We ran DFT-r2SCAN on SrSbTeO6 in P-31c and found that its energy of formation is -1.8 eV/atom.

We ran DFT-r2SCAN on orthorhombic O9Ta2Zn4 in Pbcn and found that its electron density of states mass is 0.59 m_e, its effective density of conduction states at 300 K is 1.2e+19 per cm³, its distance to the next conduction band is 0.18 eV, its hole mass is 1.7 m_e, its hole density of states mass is 2.6 m_e and its effective density of valence states at 300 K is 1e+20 per cm³.